Crystal & Space group & System & Method & DOS within ~0.4 eV of EF [states/eV per atom] \\
\hline
tetragonal Y₂Ni₄ZnAs₃ & P4̄m2 & neutral Vac_As defect (4-fold site), supercell size: 30 atoms & PBEsol & 0.635 \\